Simulation summary

When Ga5P3As2(100) surface (space group Imm2) (7.8 Å thick) is calculated with r²SCAN, the surface energy is 0.82 J/m2.